NiZnTe (space group F-43m, cubic) / PBEsol (remark: without LO-TO splitting) / maximum zone-center phonon frequency (no LO-TO splitting): 172 cm-1
Sc2HfN2 (space group Immm, orthorhombic) / PBEsol (remark: without LO-TO splitting) / maximum zone-center phonon frequency (no LO-TO splitting): 546 cm-1
Ga5PAsSb3 (space group R3m, rhombohedral), uniaxial [11-20] strain of +1.5%, laterally clamped / PBEsol (remark: without LO-TO splitting) / maximum zone-center phonon frequency (no LO-TO splitting): 334 cm-1
PbHg4Se2Te3 (space group R3m) / r2SCAN (remark: without LO-TO splitting) / maximum zone-center phonon frequency (no LO-TO splitting): 152 cm-1
gallium vanadate (GaVO4) (space group F-43m, cubic) / PET-OMat-S+D3(BJ) (machine-learned potential) (remark: without LO-TO splitting) / maximum zone-center phonon frequency (no LO-TO splitting): 1000 cm-1
La3FeSb (space group P4mm, tetragonal) / HSE06 (remark: without LO-TO splitting) / maximum zone-center phonon frequency (no LO-TO splitting): 215 cm-1
NiAuCu2Sn8 (space group I4/mmm) / PBEsol (remark: without LO-TO splitting) / maximum zone-center phonon frequency (no LO-TO splitting): 160 cm-1
Nb8Ag (space group I4/mmm, tetragonal), (001) plane strained biaxially by -0.5% / r2SCAN (remark: without LO-TO splitting) / maximum zone-center phonon frequency (no LO-TO splitting): 228 cm-1
CoZn5 (space group R32, rhombohedral) / HISS (remark: without LO-TO splitting) / maximum zone-center phonon frequency (no LO-TO splitting): 233 cm-1
rock salt tin(II) telluride (space group Fm-3m, cubic), (111) plane strained biaxially by +2% / PBEsol (remark: doubtful: the k-mesh, or the interpolation on it, may be too coarse; without LO-TO splitting) / maximum zone-center phonon frequency (no LO-TO splitting): 39 cm-1 [expt.: unstrained SnTe (rock salt, Fm-3m): zone-centre TO phonon 3.2 meV, or 25.8 cm⁻¹ (4 K)]
Au3In (space group Pm-3m) / PBEsol (remark: without LO-TO splitting) / maximum zone-center phonon frequency (no LO-TO splitting): 139 cm-1
SrCd2Sn2 (space group I4/mmm, tetragonal) / PBEsol (remark: without LO-TO splitting) / maximum zone-center phonon frequency (no LO-TO splitting): 167 cm-1
Cu7Si (space group Fm-3m, cubic), uniaxial strain ∥ [110]: -1% / PBEsol (remark: without LO-TO splitting) / maximum zone-center phonon frequency (no LO-TO splitting): 295 cm-1
Cs2ThBr5I (space group I4mm, tetragonal), uniaxial [100] strain of +1.6%, laterally clamped / HSE06 (remark: without LO-TO splitting) / maximum zone-center phonon frequency (no LO-TO splitting): 186 cm-1
Sc2PC (space group R-3m, rhombohedral) / HSE06 (remark: without LO-TO splitting) / maximum zone-center phonon frequency (no LO-TO splitting): 557 cm-1
Hf2NbInC (space group P4/mmm) / SG4 (remark: without LO-TO splitting) / maximum zone-center phonon frequency (no LO-TO splitting): 664 cm-1
antiperovskite La3InO, uniaxial [110] strain of +2.25%, laterally clamped / r2SCAN (remark: without LO-TO splitting) / maximum zone-center phonon frequency (no LO-TO splitting): 324 cm-1
Zn2SiO4 (space group I-42d), at 9 GPa / r2SCAN+D3(BJ)-ATM (remark: without LO-TO splitting) / maximum zone-center phonon frequency (no LO-TO splitting): 979 cm-1
AgCu (space group I4_1/amd, tetragonal) / PBEsol (remark: without LO-TO splitting) / maximum zone-center phonon frequency (no LO-TO splitting): 210 cm-1
RuPSe (space group P2_1/c, monoclinic), at p = 9 GPa / PBEsol (remark: without LO-TO splitting) / maximum zone-center phonon frequency (no LO-TO splitting): 423 cm-1
Cd2Hg2Se3Te (space group P3m1, trigonal) / SevenNet-l3i5 (machine-learned potential) (remark: without LO-TO splitting) / maximum zone-center phonon frequency (no LO-TO splitting): 176 cm-1
YP2 (space group P6/mmm, hexagonal) / r2SCAN (remark: without LO-TO splitting) / maximum zone-center phonon frequency (no LO-TO splitting): 200 cm-1
InGa5Sb6 (space group R3, rhombohedral), (0001) plane strained biaxially by +2%, remaining dimensions unchanged / r2SCAN (remark: without LO-TO splitting) / maximum zone-center phonon frequency (no LO-TO splitting): 207 cm-1
HfWAu8 (space group Cmmm, orthorhombic) / PBEsol (remark: without LO-TO splitting) / maximum zone-center phonon frequency (no LO-TO splitting): 170 cm-1